With r²SCAN+U+rVV10, we obtain for MnCl₃ (space group C2/c, No. 15) a largest atomic moment of 3.85 μB, a magnetisation of 0.54 T, a size of the spin polarisation at Fermi level of 100 % and a lead of parallel spins over the best other order of 17 meV per magnetic atom. Calculations on Ga₂IrSc (space group Cmcm, No. 63) with r2SCAN meta-GGA yield a bulk modulus of 129 GPa. Calculations on GeICl (space group P3m1, No. 156) with r²SCAN+D4 yield a theoretical excess of a free layer's least direct gap over its band gap of 0.35 eV, a depth of a free layer's highest filled level below the vacuum's of 6.69 eV, a step in the vacuum level across a free layer of 0.71 eV, a theoretical excess of a free layer's band gap over the crystal's of 0.24 eV and a net moment of a free layer of 0 μB per nm². Calculations on MgGeB₂O₆ (space group R3̄, No. 148) with GGA-PBE yield a magnetic moment of 0.00 μB per atom.